Relaxed structures from a DFT study of these cases:
- bis(ethylcyclopentadienyl)ruthenium adsorbed on a full inhibitor layer of bis(dimethylamino)dimethylsilane (bound by SiMe2(NMe2)2 + H* → SiC4H12N* + C2H7N; 2.0 per nm²) on amorphous MoO3 with 4.1 OH per nm² (a model of molybdenum's native oxide)
- the reaction Ru(EtCp)2 → C14H17Ru* + H* (by C-H scission; Ru(EtCp)2 = bis(ethylcyclopentadienyl)ruthenium) at a full inhibitor layer of bis(dimethylamino)dimethylsilane (bound by SiMe2(NMe2)2 + H* → SiC4H12N* + C2H7N; 2.0 per nm²) on amorphous MoO3 with 4.1 OH per nm² (a model of molybdenum's native oxide)
- the reaction O-[C4H12NSi]* + Ru(EtCp)2 → O-Ru(EtCp)* + [C4H12NSi]EtCp (Ru(EtCp)2 = bis(ethylcyclopentadienyl)ruthenium) at a full inhibitor layer of bis(dimethylamino)dimethylsilane (bound by SiMe2(NMe2)2 + H* → SiC4H12N* + C2H7N; 2.0 per nm²) on amorphous MoO3 with 4.1 OH per nm² (a model of molybdenum's native oxide)
- the reaction O-H* + Ru(EtCp)2 → O-Ru(EtCp)* + EtCpH (Ru(EtCp)2 = bis(ethylcyclopentadienyl)ruthenium) at a full inhibitor layer of bis(dimethylamino)dimethylsilane (bound by SiMe2(NMe2)2 + H* → SiC4H12N* + C2H7N; 2.0 per nm²) on amorphous MoO3 with 4.1 OH per nm² (a model of molybdenum's native oxide)
- bis(ethylcyclopentadienyl)ruthenium adsorbed on a full inhibitor layer of bis(dimethylamino)dimethylsilane (bound by SiMe2(NMe2)2 + H* → SiC4H12N* + C2H7N; 2.0 per nm²), less one molecule per cell, on amorphous MoO3 with 4.1 OH per nm² (a model of molybdenum's native oxide)
- the reaction Ru(EtCp)2 → C14H17Ru* + H* (by C-H scission; Ru(EtCp)2 = bis(ethylcyclopentadienyl)ruthenium) at a full inhibitor layer of bis(dimethylamino)dimethylsilane (bound by SiMe2(NMe2)2 + H* → SiC4H12N* + C2H7N; 2.0 per nm²), less one molecule per cell, on amorphous MoO3 with 4.1 OH per nm² (a model of molybdenum's native oxide)
- the reaction O-H* + Ru(EtCp)2 → O-Ru(EtCp)* + EtCpH (Ru(EtCp)2 = bis(ethylcyclopentadienyl)ruthenium) at a full inhibitor layer of bis(dimethylamino)dimethylsilane (bound by SiMe2(NMe2)2 + H* → SiC4H12N* + C2H7N; 2.0 per nm²), less one molecule per cell, on amorphous MoO3 with 4.1 OH per nm² (a model of molybdenum's native oxide)
- the reaction O-[C4H12NSi]* + Ru(EtCp)2 → O-Ru(EtCp)* + [C4H12NSi]EtCp (Ru(EtCp)2 = bis(ethylcyclopentadienyl)ruthenium) at a full inhibitor layer of bis(dimethylamino)dimethylsilane (bound by SiMe2(NMe2)2 + H* → SiC4H12N* + C2H7N; 2.0 per nm²), less one molecule per cell, on amorphous MoO3 with 4.1 OH per nm² (a model of molybdenum's native oxide)

They can include metastable forms and reference structures, such as a clean host or a free molecule. Learned potentials proposed many of the starting structures, and made any amorphous part.

A slab (C22H46Mo24N2O75RuSi2), relaxed in r2SCAN+rVV10 with the first 43 atoms held:
172
Lattice="13 0 0 -6.5 11.2583 0 0 0 32.5" pbc="T T F"
O -2.151 4.494 6
O -0.95 9.185 7.229
O 8.567 1.091 7.396
Mo -2.117 4.834 7.626
O -1.539 6.527 7.747
O 6.435 5.624 7.984
O 9.152 5.327 8.115
O -0.499 4.087 8.322
O 10.257 3.019 8.43
O 5.813 8.746 8.506
O 2.169 2.164 8.592
O 3.189 4.625 8.637
Mo -1.074 8.255 8.609
O 0.763 7.199 8.722
Mo 8.963 1.84 8.828
O 2.924 8.847 8.979
O 7.749 3.328 9.081
Mo 7.602 5.463 9.164
O -2.623 8.65 9.317
O 4.824 2.537 9.488
Mo 2.947 3.269 9.6
O 0.022 9.267 9.84
O 9.829 0.616 9.915
O -0.38 1.605 9.937
O 7.693 7.056 9.885
Mo 1.635 8.255 9.87
Mo -0.291 3.282 9.985
O -5.095 9.765 10.029
O 7.378 1.193 10.089
Mo 6.277 8.704 10.109
O -2.503 11.09 10.23
Mo 6.331 2.698 10.397
O 1.331 3.843 10.587
O 6.424 4.612 10.554
O -1.199 6.78 10.633
O 5.244 7.024 10.683
O 5.21 9.742 10.908
Mo -3.538 9.984 10.949
O 9.081 5.018 10.977
O -1.529 3.874 11.064
O 2.178 7.141 11.236
O 3.85 4.557 11.278
O 2.118 9.838 11.312
O 2.926 2.032 11.441
Mo 9.049 0.25 11.635
O 9.098 2.44 11.701
Mo 4.891 5.771 11.885
O -2.686 8.584 12.014
O 6.03 2.495 12.067
Mo 9.658 4.044 12.294
Mo -1.502 7.216 12.261
O 7.244 8.233 12.354
O -4.095 10.867 12.357
O 10.339 0.173 12.692
O 0.153 7.769 12.776
O 7.583 0.538 12.888
O -2.123 5.711 12.93
O 6.102 5.073 13.041
Mo 2.74 1.715 13.148
O 3.934 6.709 13.074
Mo 2.017 7.31 13.215
O 4.625 0.834 13.329
O 0.833 1.802 13.353
O 11.066 3.003 13.539
O 8.57 4.391 13.603
O 3.247 3.18 13.792
Mo 6.252 1.212 13.919
Mo 7.179 8.415 14.076
O 2.402 8.708 14.113
O 1.614 6.043 14.252
Mo -0.644 2.195 14.449
O 5.954 9.606 14.415
O 6.504 2.867 14.626
O -1.841 7.817 14.576
O -4.249 8.977 14.738
O 6.91 6.754 14.77
Mo 6.608 4.803 14.889
O 2.752 0.798 14.99
O 6.371 0.22 15.311
H 3.339 9.467 15.256
O 11.722 0.808 15.357
O -0.096 3.293 15.606
O 5.137 4.934 15.651
H -1.432 10.581 15.721
Mo -2.771 8.134 15.985
O 3.749 9.823 16.079
O -2.217 10.142 16.132
H 0.918 7.511 16.233
O 7.786 4.658 16.278
O -3.742 6.734 16.3
H 0.863 9.27 16.282
Mo 5.479 10.282 16.538
Mo -3.925 11.175 16.52
O -5.717 11.185 16.581
C 1.029 8.377 16.891
O 6.307 8.801 16.87
H 2.06 8.394 17.235
O -4.051 9.282 17.317
O -1.617 7.808 17.408
H -4.976 8.944 17.351
H 11.061 3.285 17.578
H 4.138 7.827 17.675
O 3.054 0.954 17.756
H 0.285 1.833 17.789
H 1.158 5.865 17.949
Mo 8.426 5.387 17.955
H 2.473 10.362 18.034
O 5.101 10.861 18.134
H -2.339 6.486 18.192
Si -0.218 8.286 18.242
H -0.658 10.698 18.407
C -1.488 2.954 18.499
O -2.816 5.693 18.531
O 7.404 6.61 18.511
C -0.296 2.215 18.615
H 4.855 6.539 18.628
C 4.11 7.338 18.648
H -0.205 5.069 18.746
H 3.127 6.88 18.77
H 8.256 1.489 18.91
O 8.103 4.017 18.912
C 0.627 5.764 18.896
C 2.656 10.731 19.036
C -0.685 9.861 19.108
H 6.608 9.375 19.223
N 0.161 7.06 19.378
C 8.805 0.743 19.467
H -1.705 9.797 19.494
Ru 11.054 1.064 19.567
H 1.313 5.312 19.623
H 2.601 2.749 19.739
C 11.014 3.175 19.827
H 1.516 0.493 19.885
H -0.013 10.094 19.936
C -0.015 1.958 20.005
H 10.111 3.71 20.072
Si 4.49 8.455 20.086
C 6.265 9.015 20.19
C 3.207 9.904 20.16
H 6.901 8.169 20.458
H 2.334 9.328 20.542
C 1.205 1.3 20.553
H -1.429 6.308 20.571
C -0.54 6.947 20.648
C 2.35 2.307 20.704
C 9.321 0.907 20.803
C -1.06 2.59 20.752
H 2.229 7.085 20.906
H 6.407 9.817 20.917
H -0.851 7.93 21.005
H 3.245 1.817 21.09
C 3.56 11.006 21.144
H 9.115 1.752 21.446
H 2.073 3.111 21.391
H 0.121 6.508 21.404
H 0.969 0.847 21.52
H 3.142 5.72 21.566
N 4.163 7.58 21.551
C 2.953 6.8 21.672
H -1.135 2.604 21.83
H 6.002 7.907 22.507
H 4.927 10.104 22.528
C 4.065 10.774 22.535
H 5.401 6.25 22.637
C 5.099 7.308 22.615
H 2.479 6.951 22.654
H 10.911 0.469 22.947
H 2.653 9.219 23.066
C 2.982 10.187 23.445
H 2.115 10.848 23.494
H 4.656 7.54 23.595
H 3.358 10.043 24.46

A slab (C11H25Mo24NO75RuSi), relaxed in r2SCAN+rVV10 with the first 43 atoms held:
138
Lattice="13 0 0 -6.5 11.2583 0 0 0 32.5" pbc="T T F"
O -2.151 4.494 6
O -0.95 9.185 7.229
O 8.567 1.091 7.396
Mo -2.117 4.834 7.626
O -1.539 6.527 7.747
O 6.435 5.624 7.984
O 9.152 5.327 8.115
O -0.499 4.087 8.322
O 10.257 3.019 8.43
O 5.813 8.746 8.506
O 2.169 2.164 8.592
O 3.189 4.625 8.637
Mo -1.074 8.255 8.609
O 0.763 7.199 8.722
Mo 8.963 1.84 8.828
O 2.924 8.847 8.979
O 7.749 3.328 9.081
Mo 7.602 5.463 9.164
O -2.623 8.65 9.317
O 4.824 2.537 9.488
Mo 2.947 3.269 9.6
O 0.022 9.267 9.84
O 9.829 0.616 9.915
O -0.38 1.605 9.937
O 7.693 7.056 9.885
Mo 1.635 8.255 9.87
Mo -0.291 3.282 9.985
O -5.095 9.765 10.029
O 7.378 1.193 10.089
Mo 6.277 8.704 10.109
O -2.503 11.09 10.23
Mo 6.331 2.698 10.397
O 1.331 3.843 10.587
O 6.424 4.612 10.554
O -1.199 6.78 10.633
O 5.244 7.024 10.683
O 5.21 9.742 10.908
Mo -3.538 9.984 10.949
O 9.081 5.018 10.977
O -1.529 3.874 11.064
O 2.178 7.141 11.236
O 3.85 4.557 11.278
O 2.118 9.838 11.312
O 2.952 2.059 11.484
Mo 9.02 0.258 11.627
O 9.046 2.449 11.694
Mo 4.889 5.776 11.887
O -2.695 8.584 11.987
O 5.99 2.475 12.062
Mo 9.644 4.039 12.294
Mo -1.5 7.22 12.26
O 7.259 8.267 12.328
O -4.104 10.876 12.356
O 10.312 0.202 12.68
O 0.18 7.752 12.725
O 7.529 0.517 12.871
O -2.129 5.721 12.931
O 6.111 5.118 13.062
O 3.933 6.719 13.072
Mo 2.668 1.666 13.161
O 0.769 1.916 13.195
Mo 1.979 7.189 13.214
O 4.57 0.817 13.464
O 10.982 2.995 13.529
O 8.558 4.413 13.602
Mo 6.232 1.215 13.932
O 3.205 3.053 13.947
O 1.567 5.768 14.006
Mo 7.293 8.405 14.059
Mo -0.556 2.467 14.396
O -1.693 7.915 14.422
O 2.264 8.426 14.369
O 6.531 2.89 14.625
O 6.133 9.626 14.584
O -4.13 8.907 14.697
O 6.996 6.79 14.779
Mo 6.672 4.79 14.887
H 3.109 9.689 14.912
O 2.297 0.623 14.958
O 0.044 3.809 15.21
O 6.396 0.262 15.336
O 3.579 10.432 15.375
O 12.099 1.25 15.657
O 5.213 4.974 15.663
H -1.484 10.704 15.713
Mo -2.497 8.154 15.922
O -2.288 10.2 15.981
O -3.404 6.696 16.19
O 7.86 4.742 16.274
Mo 5.089 10.143 16.382
Mo -4.119 10.988 16.495
H 1.701 7.017 16.652
H 1.319 9.502 16.667
O 5.029 8.529 16.839
O -5.888 10.699 16.932
O -1.177 7.905 17.171
H 1.718 5.396 17.337
O -3.836 9.103 17.303
H -0.369 4.091 17.467
O 3.014 0.782 17.64
C 1.849 6.457 17.577
H -4.587 8.569 17.626
H 0.366 10.621 17.63
C 0.956 9.704 17.676
Ru -0.407 1.261 17.778
O 4.647 11.002 17.847
Mo 8.621 5.532 17.878
H 2.887 6.61 17.899
H -1.984 6.254 18.015
C -0.286 3.329 18.227
H 1.915 2.898 18.263
O 7.775 6.946 18.308
H 1.827 9.896 18.309
O -2.571 5.588 18.414
Si -0.02 8.295 18.362
C 0.923 2.691 18.637
N 0.904 6.887 18.601
H 10.577 3.003 18.847
C -1.382 2.736 18.933
O 8.126 4.329 18.952
C 0.589 1.683 19.621
H -1.683 9.562 19.607
H 2.352 0.504 19.778
C -0.827 1.729 19.792
H 0.967 5.135 19.77
C 1.085 6.218 19.875
C -1.02 8.73 19.86
H -1.644 7.899 20.194
H 2.087 6.407 20.283
C 1.523 0.826 20.407
H 11.606 1.041 20.402
H 0.35 6.564 20.601
H -0.389 9.046 20.694
H -5.509 11.187 20.735
H 2.612 2.48 21.3
C 2.067 1.59 21.618
H 2.749 0.962 22.192
H 1.258 1.908 22.278

A molecule (C11H21NSi), relaxed in r2SCAN+rVV10:
34
C11H21NSi
Si 0.361 -0.535 -0.965
C -0.173 -1.488 -2.483
H -0.168 -0.84 -3.362
H 0.506 -2.322 -2.672
H -1.182 -1.896 -2.387
C 1.919 0.427 -1.29
H 2.722 -0.227 -1.638
H 2.271 0.968 -0.412
H 1.722 1.166 -2.069
C 1.764 -1.687 1.208
N 0.613 -1.635 0.337
C -0.376 -2.64 0.661
H 2.5 -0.935 0.927
H 2.254 -2.669 1.162
H 1.485 -1.512 2.258
H -0.709 -2.555 1.705
H 0.02 -3.656 0.526
H -1.256 -2.542 0.024
C -1.069 0.686 -0.546
C -0.569 1.701 0.421
C -0.152 1.412 1.824
C -1.204 0.655 2.635
C -0.499 2.896 -0.226
C -0.994 2.752 -1.574
C -1.377 1.465 -1.769
H -1.877 0.04 -0.184
H 0.773 0.821 1.826
H 0.09 2.358 2.317
H -2.141 1.214 2.673
H -0.865 0.485 3.658
H -1.412 -0.317 2.187
H -0.12 3.816 0.203
H -1.049 3.548 -2.304
H -1.806 1.046 -2.668
